First-principles data

Al2 As2 Ga2 P1 Sb1 [#39], -4.5% biaxial strain parallel to (010)
functional: WC
elastic strain energy: 44.52 meV per atom
mean in-plane normal stress in the tension-positive convention: -6.605 GPa

Cd1 Ge2 O6 Zn1 [#146]
functional: r²SCAN
remark: doubtful
directionally averaged hole effective mass (harmonic mean): 2.519 m₀

Sr₃CrN₃ (strontium chromium nitride) [#176], at p = 10 GPa
functional: vdW-DF-cx
DOS within ~0.4 eV of EF: 0.304 states/eV per atom

Ni-Ag-Ru compound NiAgRu₂ [#99]
functional: SevenNet-0 (machine-learned potential)
incompressibility: 190 GPa

hafnium titanate [#59], at p = 20 GPa
functional: PBEsol
calculated min. direct gap: 2.285 eV

KEuNi₂As₂ (potassium europium nickel arsenide) [#164]
functional: PBEsol
average volume per atom: 21.2 Å³ per atom

Ag-Zn-Sn compound Ag₃Zn₃Sn₂ [#6]
functional: PBEsol
average volume per atom: 18.4 Å³ per atom

stannous selenide, sheet
functional: r²SCAN
valence band maximum below the vacuum level: 4.75 eV